Calculated properties

With HSE06, we obtain for the gold-boron pair (Au_Si–B_Si) in diamond cubic silicon (charge 0, spin 1, about C1 symmetry, nucleus: Si with 4 Si at 2.35 to 2.39 Å, 3.6 Å from the atom with the most spin) (remark: the ground state is unsure; the isotropic part lacks core polarization) a ²⁹Si principal hyperfine coupling constant (smallest in magnitude) of -15.2 MHz, a middle principal silicon-29 HFC value by magnitude of -15.6 MHz and a ²⁹Si principal hyperfine coupling constant of largest magnitude of -25.0 MHz.